Relaxed structures from a DFT study of interstitial O near the interface of amorphous ZrO2 on amorphous Al2O3

They can include metastable forms and reference structures, such as a clean host or a free molecule. Learned potentials proposed many of the starting structures, and made any amorphous part.

A periodic cell (Al52O159Zr40, charge +1, net moment 1 μB), relaxed in r2SCAN:
251
Lattice="11 0 0 0 11 0 0 0 23.5601" pbc="T T T"
O 0.702 4.5 0.076
Zr 0.019 6.526 0.171
Zr 1.13 9.476 0.297
Zr 4.601 2.254 0.442
O 2.325 0.151 0.455
O 9.587 3.073 0.484
O 3.864 5.346 0.482
O 6.939 7.154 0.524
Zr 8.076 1.786 0.789
O 9.854 8.117 1.003
Zr 7.92 8.827 1.015
Zr 4.412 9.995 0.99
O 4.319 7.726 1.421
O 8.476 10.898 1.369
O 1.348 7.632 1.466
O 0.815 1.888 1.596
O 7.456 4.922 1.588
O 6.207 9.735 1.77
Zr 5.411 5.751 1.919
O 4.293 1.035 1.995
O 4.991 3.643 2.055
Zr 10.945 3.736 2.099
O 10.197 5.72 2.084
O 0.555 9.955 2.219
O 6.925 1.611 2.593
O 3.14 9.812 2.562
Zr 2.007 0.591 2.728
O 1.66 4.224 2.893
Zr 10.638 8.137 2.912
O 8.482 8.942 3.087
Zr 2.948 7.87 3.2
Zr 7.378 10.74 3.325
Zr 8.365 5.335 3.381
O 3.919 6.1 3.363
O 6.719 6.676 3.359
Zr 5.142 2.358 3.63
O 9.526 3.531 3.592
O 1.241 6.899 3.944
O 3.249 1.615 4.107
O 7.001 3.908 4.2
O 8.961 0.604 4.3
O 9.499 6.964 4.317
O 0.952 0.711 4.455
Zr 2.596 4.86 4.462
O 6.139 9.616 4.519
O 4.413 3.95 4.768
O 0.075 9.013 4.78
Zr 7.541 7.927 4.903
Zr 8.375 2.444 5.034
O 3.381 8.543 5.012
O 6.386 1.598 5.238
O 1.689 3.365 5.568
Zr 10.403 10.765 5.56
O 7.665 5.961 5.687
Zr 0.208 7.137 5.756
O 8.68 9.408 5.785
O 4.934 6.512 5.866
Zr 2.308 1.376 5.97
Zr 6.035 4.577 5.97
Zr 4.772 9.402 6.149
O 1.865 5.904 6.2
O 4.141 0.368 6.285
O 10.068 1.936 6.274
O 10.313 5.428 6.446
O 7.839 3.506 6.694
O 6.512 8.299 6.658
O 1.297 10.814 6.783
O 4.279 5.967 6.883
O 4.91 3.237 7.22
Zr 0.754 4.109 7.231
Zr 5.738 1.343 7.448
O 0.937 8.079 7.454
O 7.772 0.767 7.563
Zr 8.549 5.368 7.613
O 9.924 10.498 7.628
Zr 7.867 9.533 7.681
O 1.663 2.333 7.886
O 6.498 5.261 7.966
Zr 2.628 7.039 8.02
O 8.931 7.502 7.964
O 3.696 8.764 7.966
O 5.83 10.297 7.977
Zr 9.482 1.623 8.241
O 10.026 3.745 8.414
Zr 0.699 9.943 8.518
O 1.491 5.37 8.621
O 3.988 0.977 8.896
Zr 5.152 4.199 9.037
O 6.192 2.377 9.251
O 0.034 0.803 9.513
O 4.145 6.022 9.507
Zr 4.324 10.042 9.562
O 8.609 5.563 9.658
O 8.475 9.514 9.657
Zr 2.257 1.773 9.806
O 3.252 3.635 9.792
O 2.191 10.437 9.872
Zr 9.43 7.492 9.998
O 8.941 2.184 10.136
O 2.234 7.38 10.088
O 0.065 8.737 10.081
O 5.848 8.501 10.159
Zr 2.163 5.273 10.549
Zr 9.629 4.063 10.648
O 0.856 3.676 10.668
O 5.77 10.948 10.78
O 5.634 4.061 11.09
O 10.663 6.073 11.121
Zr 4.606 7.234 11.102
Zr 5.632 1.904 11.152
Zr 7.282 9.683 11.266
O 3.666 9.023 11.43
Zr 10.175 0.857 11.474
O 3.699 1.629 11.465
Zr 1.552 8.954 11.588
O 8.425 7.889 11.663
O 1.285 1.418 11.793
O 8.193 0.412 11.987
O 8.288 4.457 12.198
O 3.239 6.001 12.193
O 6.214 6.549 12.248
O 10.186 2.723 12.299
Al 6.568 4.807 12.323
O 10.953 10.108 12.311
Al 0.895 3.151 12.399
Al 2.747 1.218 12.929
Al 10.787 6.283 12.89
O 6.469 2.158 12.982
O 1.146 7.472 13.021
O 0.722 4.791 13.206
Al 7.563 7.371 13.182
O 6.947 9.119 13.229
O 2.128 10.455 13.404
Al 8.117 1.375 13.566
O 2.253 2.909 13.553
O 9.128 6.338 13.721
O 4.265 0.636 13.819
Al 2.761 6.619 13.823
O 9.818 0.744 13.881
O 6.638 4.625 14.085
Al 0.328 10.683 14.069
Al 8.428 4.571 14.181
O 3.572 8.202 14.16
Al 5.616 1.547 14.427
Al 3.595 10.019 14.446
O 8.662 2.838 14.502
O 4.388 5.862 14.648
O 7.026 0.497 14.762
Al 1.545 4.1 14.846
O 6.778 7.305 14.935
Al 6.854 9.73 14.887
O 0.876 1.209 15.06
Al 10.243 2.132 15.103
Al 4.921 7.531 15.194
Al 5.398 4.614 15.323
O 1.954 5.848 15.259
O 10.828 9.648 15.408
O 10.845 3.851 15.489
O 5.186 9.502 15.479
O 5.207 2.81 15.6
O 8.234 9.182 15.841
O 8.437 5.22 15.984
O 3.076 10.817 15.96
Al 8.214 7.311 16.093
Al 2.188 1.347 16.227
O 2.39 3.201 16.174
O 9.986 7.087 16.394
O 9.677 1.23 16.519
Al 9.333 10.429 16.547
Al 10.249 5.198 16.622
Al 0.057 8.459 16.694
O 4.299 7.335 16.848
Al 2.272 6.265 17.001
O 5.844 4.897 17.068
Al 4.336 10.302 17.19
O 1.628 7.93 17.346
Al 5.503 2.392 17.365
O 5.316 0.712 17.529
Al 7.631 4.677 17.515
O 7.244 2.858 17.558
O 0.714 5.526 17.561
Al 8.527 1.675 17.745
O 7.353 7.146 17.668
O 8.018 0.001 17.784
O 10.339 9.689 17.825
O 2.451 1.547 17.936
Al 2.507 3.39 17.966
Al 5.605 7.606 17.985
O 9.566 4.377 18.112
O 3.169 5.175 18.091
O 5.51 9.323 18.2
O 2.96 10.076 18.4
O 4.372 3.151 18.581
Al 4.876 4.966 18.627
Al 6.846 10.275 18.841
Al 2.116 8.665 18.882
O 1.129 3.552 19.131
Al 0.12 5.063 19.231
O 9.144 2.048 19.326
O 7.599 5.128 19.265
O 5.298 6.57 19.343
Al 2.645 0.513 19.443
Al 8.019 6.98 19.43
Al 10.659 10.368 19.429
O 9.746 6.862 19.648
O 7.652 8.877 19.638
O 0.819 0.626 19.73
Al 8.784 3.829 19.767
O 0.669 8.988 19.86
O 1.093 6.221 20.245
O 3.026 7.911 20.167
O 6.667 0.427 20.258
Al 0.934 2.302 20.362
O 5.305 4.413 20.426
O 2.692 2.003 20.476
Al 3.925 3.212 20.578
Al 10.994 7.559 20.623
O 9.412 10.767 20.584
Al 8.238 1.262 20.696
O 10.217 4.242 20.729
O 3.713 10.649 20.761
O 7.795 3.013 21.026
Al 2.679 6.307 21.017
Al 5.766 6.056 21.105
O 7.271 6.994 21.137
Al 7.217 8.729 21.332
Al 3.952 8.905 21.334
Al 5.249 0.305 21.436
O 2.948 4.535 21.355
O 5.016 2.218 21.591
O 5.636 9.382 21.678
Al 6.34 3.442 21.812
O 4.38 6.936 21.874
O 0.389 2.392 22.068
O 0.084 8.073 22.334
Al 9.457 10.609 22.337
O 8.4 1.001 22.481
Al 10.31 3.849 22.517
O 6.42 5.053 22.513
O 8.327 9.271 22.587
O 2.025 6.399 22.756
O 9.384 5.497 22.933
O 3.146 8.877 23.027
O 0.015 10.934 23.039
Al 2.49 4.546 23.126
O 5.115 0.367 23.229
Al 1.247 1.52 23.425
O 2.729 2.774 23.435
O 6.534 2.722 23.5
Al 7.72 5.663 23.516
Al 3.549 7.068 23.495

A periodic cell (Al52O159Zr40, charge +2), relaxed in r2SCAN:
251
Lattice="11 0 0 0 11 0 0 0 23.5601" pbc="T T T"
O 0.698 4.488 0.079
Zr 0.001 6.507 0.165
Zr 1.127 9.462 0.28
Zr 4.597 2.252 0.441
O 2.325 0.138 0.461
O 9.592 3.057 0.494
O 3.843 5.338 0.478
O 6.917 7.154 0.541
Zr 8.075 1.782 0.797
O 9.809 8.081 1.027
Zr 7.891 8.837 1.025
Zr 4.397 9.988 0.971
O 4.295 7.719 1.399
O 8.444 10.892 1.415
O 1.334 7.621 1.455
O 0.83 1.877 1.599
O 7.447 4.911 1.563
O 6.173 9.727 1.803
Zr 5.39 5.743 1.895
O 4.285 1.039 2.005
O 4.983 3.649 2.06
Zr 10.967 3.723 2.106
O 10.186 5.681 2.072
O 0.566 9.927 2.239
O 6.915 1.622 2.616
O 3.156 9.811 2.568
Zr 2.012 0.585 2.724
O 1.659 4.249 2.924
Zr 10.611 8.142 2.909
Zr 2.894 7.857 3.136
O 8.427 8.937 3.124
Zr 8.37 5.289 3.33
O 6.698 6.632 3.349
O 3.904 6.124 3.37
Zr 7.314 10.748 3.35
Zr 5.129 2.374 3.635
O 9.515 3.498 3.583
O 1.179 6.937 3.926
O 3.207 1.656 4.094
O 6.99 3.908 4.217
O 9.457 6.938 4.284
O 8.909 0.555 4.352
O 0.919 0.717 4.454
Zr 2.616 4.877 4.491
O 6.089 9.577 4.572
O 4.42 3.962 4.773
Zr 7.519 7.869 4.834
O 10.934 9.018 4.819
Zr 8.345 2.443 5.04
O 3.218 8.55 4.99
O 6.388 1.549 5.241
O 1.644 3.396 5.575
Zr 10.399 10.797 5.561
O 7.675 5.978 5.729
O 5.133 6.756 5.815
Zr 0.189 7.146 5.756
O 8.459 9.302 5.916
Zr 2.256 1.431 5.961
Zr 6.026 4.624 5.996
Zr 4.583 9.507 6.03
O 1.82 5.907 6.19
O 4.09 0.454 6.253
O 10.035 1.932 6.279
O 10.284 5.492 6.519
O 5.919 7.793 6.493
O 7.81 3.516 6.698
O 4.303 6.019 6.707
O 1.287 10.84 6.784
O 4.93 3.245 7.218
Zr 0.742 4.148 7.248
Zr 5.743 1.339 7.461
O 0.935 8.062 7.454
O 9.931 10.481 7.617
O 7.776 0.789 7.71
Zr 8.521 5.366 7.655
O 5.889 10.147 7.747
Zr 7.945 9.612 7.827
O 1.651 2.358 7.894
O 3.618 8.831 7.92
O 6.487 5.271 7.993
Zr 2.684 7.024 7.966
O 8.773 7.564 8.072
Zr 9.53 1.639 8.279
O 10.021 3.745 8.422
Zr 0.748 9.92 8.517
O 1.529 5.391 8.613
O 4.027 0.923 8.828
Zr 5.15 4.187 9.057
O 6.186 2.381 9.251
O 0.054 0.785 9.516
O 4.163 6.025 9.49
Zr 4.34 10.01 9.537
O 8.641 5.566 9.688
Zr 2.285 1.766 9.797
O 3.256 3.63 9.806
O 8.587 9.62 9.767
O 2.223 10.441 9.87
Zr 9.451 7.502 10.048
O 2.282 7.399 10.074
O 5.893 8.501 10.119
O 0.104 8.73 10.085
O 8.963 2.185 10.163
Zr 2.168 5.302 10.553
O 5.856 10.962 10.625
O 0.864 3.692 10.662
Zr 9.652 4.063 10.68
O 5.658 4.04 11.101
O 10.694 6.082 11.136
Zr 4.64 7.23 11.087
Zr 5.704 1.887 11.171
Zr 7.294 9.697 11.305
O 3.763 1.576 11.426
O 3.722 9.039 11.406
Zr 10.184 0.846 11.493
Zr 1.589 8.955 11.594
O 8.436 7.899 11.689
O 1.332 1.422 11.759
O 8.176 0.437 12.014
O 8.308 4.444 12.214
O 3.274 6.015 12.18
O 6.239 6.542 12.242
O 10.229 2.712 12.315
Al 6.585 4.796 12.339
O 10.983 10.11 12.312
Al 0.938 3.146 12.39
Al 2.792 1.207 12.903
Al 10.82 6.281 12.909
O 6.486 2.172 13.015
O 1.179 7.474 13.016
O 0.771 4.79 13.195
Al 7.575 7.363 13.203
O 6.945 9.121 13.246
O 2.157 10.455 13.397
O 2.295 2.894 13.541
Al 8.131 1.379 13.6
O 9.154 6.33 13.725
O 4.307 0.618 13.794
Al 2.795 6.614 13.823
O 9.834 0.737 13.882
O 6.658 4.627 14.101
O 3.603 8.202 14.149
Al 0.352 10.682 14.079
Al 8.449 4.569 14.203
Al 5.629 1.543 14.446
Al 3.623 10.018 14.446
O 8.684 2.837 14.518
O 4.41 5.857 14.642
O 7.04 0.496 14.786
Al 1.571 4.101 14.842
O 6.798 7.301 14.942
Al 6.867 9.729 14.91
O 0.893 1.21 15.059
Al 10.267 2.132 15.11
Al 4.939 7.526 15.197
Al 5.411 4.606 15.334
O 1.978 5.85 15.256
O 10.849 9.645 15.41
O 10.866 3.858 15.479
O 5.201 9.495 15.493
O 5.215 2.799 15.619
O 8.252 9.179 15.851
O 8.454 5.219 15.995
O 3.112 10.838 15.951
Al 8.229 7.309 16.11
Al 2.206 1.354 16.224
O 2.409 3.203 16.17
O 10.001 7.083 16.398
O 9.694 1.228 16.525
Al 10.268 5.198 16.626
Al 9.348 10.427 16.559
Al 0.072 8.455 16.696
O 4.303 7.318 16.846
Al 2.298 6.267 17.001
O 5.858 4.894 17.075
Al 4.343 10.304 17.201
O 1.641 7.928 17.347
Al 5.52 2.381 17.384
Al 7.645 4.676 17.525
O 5.348 0.696 17.569
O 7.26 2.856 17.566
O 0.737 5.521 17.558
O 7.357 7.144 17.675
Al 8.544 1.674 17.753
O 10.355 9.681 17.83
O 8.036 10.998 17.798
O 2.466 1.549 17.934
Al 2.518 3.393 17.965
Al 5.607 7.599 17.989
O 9.584 4.381 18.122
O 3.184 5.171 18.099
O 5.503 9.312 18.207
O 2.957 10.079 18.394
O 4.384 3.143 18.588
Al 4.89 4.958 18.633
Al 6.832 10.288 18.837
Al 2.116 8.667 18.881
O 1.142 3.547 19.131
Al 0.135 5.053 19.225
O 9.147 2.049 19.339
O 7.609 5.125 19.275
O 5.308 6.564 19.348
Al 2.646 0.514 19.44
Al 8.012 6.985 19.442
Al 10.663 10.366 19.433
O 7.628 8.879 19.648
O 0.82 0.628 19.724
O 9.735 6.882 19.662
Al 8.795 3.831 19.779
O 0.679 8.992 19.876
O 1.088 6.225 20.238
O 3.033 7.904 20.155
O 6.67 0.426 20.273
Al 0.936 2.3 20.362
O 5.315 4.405 20.43
O 2.694 1.996 20.484
Al 3.93 3.204 20.574
Al 10.992 7.562 20.627
O 9.416 10.762 20.59
Al 8.242 1.26 20.707
O 10.234 4.238 20.735
O 3.719 10.644 20.757
Al 2.677 6.3 21
O 7.814 3.017 21.055
Al 5.762 6.052 21.107
O 7.268 6.991 21.161
O 2.949 4.53 21.346
Al 7.206 8.73 21.341
Al 3.95 8.901 21.324
Al 5.248 0.304 21.441
O 5.016 2.216 21.602
O 5.627 9.378 21.71
Al 6.342 3.44 21.817
O 4.372 6.93 21.869
O 0.386 2.377 22.07
O 0.072 8.077 22.349
Al 9.456 10.597 22.336
O 8.4 0.988 22.498
Al 10.303 3.83 22.519
O 6.395 5.05 22.526
O 8.317 9.27 22.604
O 2.008 6.388 22.742
O 9.374 5.487 22.929
O 3.122 8.871 23.013
Al 2.479 4.536 23.11
O 0.006 10.925 23.06
O 5.115 0.369 23.238
Al 1.251 1.513 23.421
O 2.725 2.766 23.431
O 6.533 2.718 23.512
Al 7.707 5.677 23.497
Al 3.531 7.058 23.474

A periodic cell (Al52O159Zr40, charge -1, net moment 1 μB), relaxed in r2SCAN:
251
Lattice="11 0 0 0 11 0 0 0 23.5601" pbc="T T T"
Al 1.261 1.481 0.012
Al 3.272 6.971 0.031
O 0.662 4.488 0.132
Zr 0.015 6.602 0.072
Zr 4.529 1.986 0.517
O 9.555 3.155 0.577
O 3.556 5.272 0.627
Zr 4.938 9.416 0.748
Zr 1.495 9.472 0.674
O 2.457 0.311 0.765
Zr 8.15 1.797 0.819
O 4.848 7.37 0.918
O 10.365 8.473 1.069
Zr 8.33 9.033 1.06
O 1.734 7.457 1.157
O 7.304 5.268 1.464
O 8.712 10.989 1.495
O 0.784 1.934 1.703
O 5 3.547 1.904
O 6.515 9.704 1.899
Zr 5.114 5.64 2.032
O 3.45 9.435 2.049
Zr 0.065 3.707 2.107
O 10.111 6.029 2.074
O 4.507 1.013 2.262
O 7.091 1.665 2.646
O 1.109 9.603 2.741
Zr 2.541 0.453 2.999
O 1.625 4.432 3.03
Zr 10.628 7.986 3.098
O 8.649 8.914 3.149
Zr 8.335 5.393 3.175
O 3.746 6.572 3.291
O 6.639 6.702 3.449
O 9.52 3.68 3.506
Zr 7.545 10.84 3.542
Zr 5.296 2.499 3.625
Zr 2.779 8.322 3.698
O 9.223 0.815 4.126
O 1.193 7.041 4.059
O 3.416 1.918 4.224
O 7.01 3.983 4.157
O 4.542 4.399 4.393
O 9.377 6.898 4.424
O 1.087 0.892 4.462
Zr 2.592 5.19 4.515
O 6.021 9.545 4.524
O 3.282 10.185 4.472
Zr 7.506 7.904 4.823
Zr 8.438 2.575 4.962
O 10.867 8.981 5.03
O 6.611 1.425 5.109
O 8.394 9.86 5.548
Zr 10.526 10.923 5.488
O 1.891 3.571 5.673
O 3.429 7.975 5.676
O 7.499 6.133 5.871
Zr 2.357 1.571 5.998
Zr 5.918 4.831 5.953
Zr 10.922 7.197 6.129
O 1.656 6.004 6.232
Zr 4.525 9.639 6.175
O 10.056 2.013 6.258
O 10.26 5.218 6.328
O 4.129 0.649 6.487
O 6.404 8.501 6.485
O 7.754 3.561 6.629
O 1.328 10.955 6.785
O 4.242 5.701 6.906
O 4.942 3.29 6.983
Zr 0.828 4.253 7.27
Zr 5.806 1.529 7.494
O 1.079 8.182 7.498
Zr 7.817 9.847 7.528
Zr 8.551 5.304 7.577
Zr 2.939 7.043 7.648
O 9.95 10.524 7.55
O 7.82 0.904 7.707
O 9.379 7.382 7.654
O 1.594 2.401 7.93
O 5.822 10.436 7.904
O 6.548 5.332 8.047
O 3.691 8.96 8.05
Zr 9.623 1.692 8.249
O 10.054 3.796 8.448
Zr 0.796 9.966 8.467
O 1.523 5.63 8.606
Zr 4.992 4.439 8.857
O 4.118 1.201 9.093
O 6.186 2.667 9.138
O 8.347 9.324 9.444
O 0.029 0.819 9.532
O 4.076 6.234 9.526
O 8.666 5.668 9.597
Zr 4.334 10.183 9.629
O 3.197 3.75 9.742
O 2.224 10.586 9.841
Zr 2.22 1.882 9.853
Zr 9.503 7.54 9.914
O 8.946 2.227 10.114
O 0.069 8.83 10.067
O 5.741 8.612 10.214
Zr 2.107 5.43 10.536
O 2.271 7.517 10.468
Zr 9.606 4.106 10.629
O 5.899 0.106 10.703
O 0.853 3.734 10.672
Zr 5.489 2.075 10.967
O 5.538 4.204 10.989
O 10.706 6.126 11.112
Zr 4.44 7.393 11.196
Zr 7.283 9.686 11.184
Zr 10.172 0.896 11.472
O 3.621 1.744 11.535
O 3.672 9.284 11.525
O 8.482 7.92 11.6
Zr 1.546 9.034 11.657
O 1.238 1.46 11.811
O 8.24 0.366 11.933
O 8.214 4.512 12.115
Al 6.489 4.907 12.225
O 6.173 6.649 12.218
O 10.142 2.785 12.277
O 3.245 5.931 12.255
O 10.89 10.135 12.33
Al 0.85 3.214 12.407
O 6.4 2.131 12.833
Al 10.779 6.325 12.895
Al 2.683 1.244 12.966
Al 7.567 7.402 13.123
O 1.124 7.507 13.108
O 0.663 4.818 13.237
O 6.963 9.144 13.168
O 2.056 10.482 13.434
Al 8.059 1.391 13.471
O 2.154 2.898 13.606
O 9.095 6.342 13.677
O 4.178 0.651 13.857
O 9.779 0.788 13.857
Al 2.738 6.591 13.855
O 6.577 4.66 13.991
Al 8.361 4.581 14.097
O 3.572 8.196 14.122
Al 0.255 10.689 14.086
Al 5.574 1.571 14.322
O 8.582 2.851 14.441
Al 3.549 10.014 14.439
O 6.981 0.515 14.668
O 4.359 5.902 14.711
Al 6.84 9.752 14.83
Al 1.486 4.045 14.889
O 6.773 7.318 14.902
O 0.787 1.159 15.149
Al 10.143 2.106 15.118
Al 4.925 7.562 15.204
Al 5.391 4.638 15.281
O 1.93 5.782 15.275
O 5.185 9.506 15.442
O 10.758 9.609 15.388
O 5.177 2.851 15.491
O 10.779 3.796 15.481
O 8.184 9.186 15.829
O 8.373 5.192 15.951
O 2.991 10.687 15.98
Al 8.165 7.304 16.101
O 2.338 3.123 16.208
Al 2.151 1.247 16.262
O 9.947 7.045 16.366
O 9.51 1.172 16.499
Al 10.163 5.134 16.598
Al 9.289 10.373 16.576
Al 0.035 8.411 16.652
O 4.362 7.456 16.879
O 5.832 4.863 17.038
Al 2.154 6.148 17.019
Al 5.423 2.375 17.249
Al 4.367 10.214 17.17
O 5.203 0.716 17.296
O 1.591 7.838 17.311
O 7.167 2.759 17.494
Al 7.614 4.539 17.469
O 0.64 5.386 17.527
O 7.358 7.197 17.709
Al 8.403 1.56 17.787
O 10.355 9.645 17.808
O 8.017 10.856 17.926
O 2.44 1.455 17.965
Al 2.495 3.301 17.99
Al 5.626 7.63 18.048
O 9.496 4.24 18.056
O 3.154 5.141 18.081
O 5.598 9.354 18.316
O 2.991 9.979 18.399
O 4.35 3.105 18.538
Al 4.879 4.92 18.613
Al 2.13 8.564 18.844
Al 7.014 10.051 19.109
O 1.115 3.441 19.163
Al 0.056 4.933 19.201
O 7.535 5.014 19.197
O 9.036 2.004 19.335
O 5.329 6.517 19.355
Al 10.714 10.29 19.418
Al 2.701 0.403 19.455
O 9.719 6.642 19.485
Al 7.975 6.841 19.471
O 0.883 0.519 19.787
Al 8.714 3.761 19.783
O 0.66 8.858 19.804
O 7.705 8.67 19.954
O 1.105 6.126 20.075
O 3.047 7.815 20.106
O 6.743 0.299 20.412
Al 0.994 2.206 20.435
O 5.279 4.327 20.418
O 2.744 1.881 20.491
Al 10.932 7.393 20.461
Al 3.944 3.118 20.597
O 9.506 10.768 20.563
O 10.169 4.163 20.724
O 3.837 10.5 20.748
Al 8.282 1.225 20.779
Al 2.651 6.196 20.941
O 7.74 2.976 21.083
Al 5.67 5.942 21.143
O 7.3 6.694 21.203
O 2.907 4.405 21.33
Al 3.99 8.725 21.342
Al 5.289 0.205 21.496
O 5.013 2.105 21.622
Al 7.349 8.417 21.77
Al 6.302 3.348 21.935
O 4.254 6.778 21.854
O 5.678 9.13 21.917
O 0.409 2.36 22.135
O 10.703 7.813 22.124
Al 9.755 10.676 22.307
O 8.735 1.109 22.515
Al 10.27 3.832 22.555
O 6.253 4.974 22.616
O 1.889 6.288 22.57
O 8.482 9.531 22.63
O 9.354 5.427 22.933
O 3.136 8.805 22.972
Al 2.408 4.448 23.096
O 0.304 10.83 23.126
O 5.186 0.182 23.277
Al 7.659 5.812 23.312
O 6.497 2.531 23.549
O 2.733 2.704 23.453
O 7.438 7.558 23.548
